Computed values

| crystal | system | method | remark | result |
|---|---|---|---|---|
| substitutional La on the Co site at the CoSi2(001)/Si0.5Ge0.5(001) interface | areal density 1.62 × 10¹⁴ cm⁻² | DFT-HSE06 | another sort of site lies lower; the contact is strongly strained; a lone dopant may differ; an idealized interface; the same calculation in r2SCAN failed its lab check | ΔE_seg (CoSi2 bulk → interface) -2.56 eV |
| substitutional Mg on the Ga site at the As-terminated ErAs(001)/GaAs(001) interface | areal density 1.56 × 10¹⁴ cm⁻² | DFT-r2SCAN | an idealized interface; this method failed its lab check on Si and Ge | ΔE_seg (GaAs bulk → interface) -0.27 eV |
| substitutional C at the SiO2/Si(111) interface, Si site, graded interface model | areal density 0.49 × 10¹⁴ cm⁻² | DFT-r2SCAN | an idealized interface; this method failed its lab check | segregation energy relative to bulk silicon -0.47 eV; upward shift of the SiO2 band edges relative to silicon caused by the dopant -0.02 eV |
| Pt substituting for Co at the sevenfold-coordinated CoSi2(001)/Si(001) interface | areal density 1.69 × 10¹⁴ cm⁻² | DFT-HSE06 | the contact is strongly strained; an idealized interface; the same calculation in r2SCAN failed its lab check | ΔE_seg (CoSi2 bulk → interface) -0.46 eV |
| Al(001)/GaAs(001) interface with As termination and N on the As site | areal density 1.56 × 10¹⁴ cm⁻² | DFT-HSE06 | an idealized interface; the same calculation in r2SCAN failed its lab check on Si and Ge | ΔE_seg (GaAs bulk → interface) -0.76 eV; change in n-type Schottky barrier height (doped − undoped) -0.14 eV |
| Ni as an interstitial at the interface of SiO2 on Si(001), rough model | 0.42×10¹⁴ per cm² | DFT-r2SCAN | an idealized interface; this method failed its lab check | segregation energy relative to bulk silicon -0.17 eV; upward shift of the SiO2 band edges relative to silicon caused by the dopant 0.00 eV |
| Sn in place of Si at the interface of MoSi2(001) on Si(110) | 1.59×10¹⁴ per cm² | DFT-r2SCAN | the contact is strongly strained; an idealized interface; this method failed its lab check | segregation energy relative to bulk silicon -0.58 eV; ΔE_seg (MoSi2 bulk → interface) -1.83 eV; ΔE for impurity transfer (bulk Si → bulk MoSi2) 1.25 eV |
| F in an interstitial site at the interface between NiSi(101) and the Si(111) substrate | areal density 1.95 × 10¹⁴ cm⁻² | DFT-HSE06 | another sort of site lies lower; a lone dopant may differ; an idealized interface; the same calculation in r2SCAN failed its lab check | segregation energy relative to bulk silicon -1.86 eV; ΔE_seg (NiSi bulk → interface) -3.53 eV; ΔE for impurity transfer (bulk Si → bulk NiSi) 1.66 eV; change in n-type Schottky barrier height (doped − undoped) 0.34 eV |
| Al(001)/GaAs(001) interface with As termination and Te on the As site | areal density 1.56 × 10¹⁴ cm⁻² | DFT-r2SCAN | the reference site may not be converged; an idealized interface; this method failed its lab check on Si and Ge | ΔE_seg (GaAs bulk → interface) -1.00 eV |
| Al-doped MoSi2(110)/Si(001) interface (Al on Si site) | areal density 1.12 × 10¹⁴ cm⁻² | DFT-r2SCAN | an idealized interface; this method failed its lab check | segregation energy relative to bulk silicon -1.48 eV; ΔE_seg (MoSi2 bulk → interface) -0.38 eV; ΔE for impurity transfer (bulk Si → bulk MoSi2) -1.10 eV; change in n-type Schottky barrier height (doped − undoped) -0.03 eV |
| S-doped PtSi(110)/Si(111) interface (S on Si site) | areal density 1.3 × 10¹⁴ cm⁻² | DFT-r2SCAN | another sort of site lies lower; an idealized interface; this method failed its lab check | segregation energy relative to bulk silicon -2.13 eV; ΔE_seg (PtSi bulk → interface) -2.48 eV; ΔE for impurity transfer (bulk Si → bulk PtSi) 0.35 eV; change in n-type Schottky barrier height (doped − undoped) -0.08 eV |
| Mn in place of Al or Ga at the interface of Al0.25Ga0.75As on GaAs(001) | 1.56×10¹⁴ per cm² | DFT-HSE06 | - | ΔE_seg (GaAs bulk → interface) 0.02 eV; ΔE_seg (Al0.25Ga0.75As bulk → interface) -0.02 eV; E(dopant in Al0.25Ga0.75As) − E(dopant in GaAs) 0.04 eV |
| Sc incorporated on Al or Ga sites at the Al0.25Ga0.75N/GaN(0001) heterojunction interface | areal density 0.95 × 10¹⁴ cm⁻² | DFT-r2SCAN | - | ΔE_seg (GaN bulk → interface) -0.05 eV; ΔE_seg (Al0.25Ga0.75N bulk → interface) 0.03 eV; band offset shift (Al0.25Ga0.75N − GaN) 0.00 eV |
| O in an interstitial site at the interface between NiSi(100) and the Si(111) substrate | areal density 1.3 × 10¹⁴ cm⁻² | DFT-HSE06 | another sort of site lies lower; the contact is strongly strained; an idealized interface; the same calculation in r2SCAN failed its lab check | segregation energy relative to bulk silicon -0.36 eV; ΔE_seg (NiSi bulk → interface) -2.79 eV; ΔE for impurity transfer (bulk Si → bulk NiSi) 2.43 eV |
| substitutional O on the P site at the TiN(001)/InP(001) interface | areal density 1.43 × 10¹⁴ cm⁻² | DFT-r2SCAN | a nearly equal site gives another shift; the reference site may not be converged; a lone dopant may differ; an idealized interface; this method failed its lab check on Si and Ge | ΔE_seg (InP bulk → interface) -1.37 eV |
| substitutional Se at the SiO2/Si(001) interface, Si site, graded interface model | areal density 1.69 × 10¹⁴ cm⁻² | DFT-HSE06 | another sort of site lies lower; a lone dopant may differ; an idealized interface; this method failed its lab check | segregation energy relative to bulk silicon -1.00 eV; upward shift of the SiO2 band edges relative to silicon caused by the dopant -0.02 eV |
| C-doped Er3Si5(11-21)/Si(001) interface (C on Si site) | areal density 1.69 × 10¹⁴ cm⁻² | DFT-HSE06 | another sort of site lies lower; a nearly equal site gives another shift; an idealized interface; the same calculation in r2SCAN failed its lab check | segregation energy relative to bulk silicon -0.47 eV; ΔE_seg (Er3Si5 bulk → interface) -0.90 eV; ΔE for impurity transfer (bulk Si → bulk Er3Si5) 0.43 eV |
| P replacing Si at the interface between Si(110) and SiO2, abrupt interface structure | areal density 0.8 × 10¹⁴ cm⁻² | DFT-r2SCAN | a nearly equal site gives another shift; an idealized interface; this method failed its lab check | segregation energy relative to bulk silicon 0.01 eV |
| Zr in place of Co at the interface of CoSi2(001) on Si(001), sevenfold | 1.69×10¹⁴ per cm² | DFT-HSE06 | another sort of site lies lower; the contact is strongly strained; a lone dopant may differ; an idealized interface; the same calculation in r2SCAN failed its lab check | ΔE_seg (CoSi2 bulk → interface) -3.16 eV |
| Al-doped WSi2(110)/Si(001) interface (Al on Si site) | areal density 1.12 × 10¹⁴ cm⁻² | DFT-r2SCAN | an idealized interface; this method failed its lab check | segregation energy relative to bulk silicon -1.41 eV; ΔE_seg (WSi2 bulk → interface) -0.38 eV; ΔE for impurity transfer (bulk Si → bulk WSi2) -1.02 eV; change in n-type Schottky barrier height (doped − undoped) -0.04 eV |
| Y substituting for Co at the sevenfold-coordinated CoSi2(001)/Si(001) interface | areal density 1.69 × 10¹⁴ cm⁻² | DFT-HSE06 | another sort of site lies lower; the contact is strongly strained; a lone dopant may differ; an idealized interface; the same calculation in r2SCAN failed its lab check | ΔE_seg (CoSi2 bulk → interface) -4.42 eV |
| Bi in place of Si at the interface of MoSi2(110) on Si(001) | 0.56×10¹⁴ per cm² | DFT-r2SCAN | a nearly equal site gives another shift; the reference site may not be converged; an idealized interface; this method failed its lab check | segregation energy relative to bulk silicon -0.91 eV; ΔE_seg (MoSi2 bulk → interface) -3.29 eV |
| Sn incorporated on Ga or In sites at the In0.5Ga0.5P/GaAs(001) heterojunction interface | areal density 0.78 × 10¹⁴ cm⁻² | DFT-r2SCAN | - | ΔE_seg (GaAs bulk → interface) -0.04 eV; ΔE_seg (In0.5Ga0.5P bulk → interface) -0.12 eV |
| interfacial P-site Sb in the In0.5Al0.5P/In0.5Ga0.5P(001) heterostructure | areal density 1.55 × 10¹⁴ cm⁻² | DFT-HSE06 | - | ΔE_seg (In0.5Ga0.5P bulk → interface) 0.00 eV; ΔE_seg (In0.5Al0.5P bulk → interface) -0.17 eV; E(dopant in In0.5Al0.5P) − E(dopant in In0.5Ga0.5P) 0.17 eV; band offset shift (In0.5Al0.5P − In0.5Ga0.5P) 0.00 eV |
| Bi in place of Si at the interface of CoSi2(001) on Si(001), with half a plane of Co | 0.84×10¹⁴ per cm² | DFT-r2SCAN | the contact is strongly strained; the reference site may not be converged; an idealized interface; this method failed its lab check | segregation energy relative to bulk silicon -0.96 eV; ΔE_seg (CoSi2 bulk → interface) -2.37 eV |
| B-doped WSi2(110)/Si(111) interface (B on Si site) | areal density 1.95 × 10¹⁴ cm⁻² | DFT-HSE06 | the contact is strongly strained; the reference site may not be converged; a lone dopant may differ; an idealized interface; the same calculation in r2SCAN failed its lab check | segregation energy relative to bulk silicon -1.59 eV; ΔE_seg (WSi2 bulk → interface) -1.62 eV; ΔE for impurity transfer (bulk Si → bulk WSi2) 0.03 eV |
| H interstitial at the Pt(311)/GaN(10-10) interface | areal density 2.02 × 10¹⁴ cm⁻² | DFT-r2SCAN | the contact is strongly strained; the reference site may not be converged; a lone dopant may differ; an idealized interface; this method failed its lab check on Si and Ge | ΔE_seg (GaN bulk → interface) -3.39 eV; segregation energy relative to bulk platinum -1.70 eV; E(solute in Pt) − E(solute in GaN) -1.69 eV |
| Sn in place of Ge or Si at the interface of C49-TiSi2(010) on Si0.5Ge0.5(001) | 0.81×10¹⁴ per cm² | DFT-r2SCAN | an idealized interface; this method failed its lab check | ΔE_seg (Si0.5Ge0.5 bulk → interface) -0.26 eV; energy change on moving the dopant from bulk C49-TiSi2 to the interface -1.39 eV; change in n-type Schottky barrier height (doped − undoped) 0.03 eV |
| S_Si substitutional defect at the C54 TiSi2(311)/Si(111) interface | areal density 1.3 × 10¹⁴ cm⁻² | DFT-r2SCAN | the contact is strongly strained; a lone dopant may differ; an idealized interface; this method failed its lab check | dopant energy at the interface minus that in bulk C54-TiSi2 -0.68 eV |
| scandium substitution for titanium at the TiSi(101)/Si(001) interface | areal density 1.69 × 10¹⁴ cm⁻² | DFT-r2SCAN | an idealized interface; this method failed its lab check | ΔE_seg (TiSi bulk → interface) -0.13 eV; change in n-type Schottky barrier height (doped − undoped) 0.00 eV |
| P in place of Ge at the interface of GaAs on Ge(001) | 0.78×10¹⁴ per cm² | DFT-r2SCAN | - | segregation energy relative to bulk germanium -0.22 eV |
| La replacing Si at the interface between Si(110) and SiO2, abrupt interface structure | areal density 1.59 × 10¹⁴ cm⁻² | DFT-HSE06 | an idealized interface; this method failed its lab check | segregation energy relative to bulk silicon -2.94 eV |